First-principles data

We ran PBE0-D3(BJ)//ωB97X-D3(BJ) on the product complex of the gas-phase abstraction RhF6 + GeH3 → RhF5 + GeH3F (triplet) (remark: not checked against measurements) and found that its ΔH_298 with respect to the isolated reactants is -444.3 kJ mol⁻¹. We ran rev-vdW-DF2 on NH₃ adsorbed on the mixed aluminum/nickel-terminated (110) face of NiAl already covered with 6.4 NH species per square nanometer (0.94 nm² cell) (remark: this method missed its lab check on clean surfaces; the surface itself rearranges) and found that its ΔE_ads (negative for stable adsorption) is -0.59 eV and its change in E_ads with respect to the pristine surface (positive = less strongly bound) is 0.29 eV.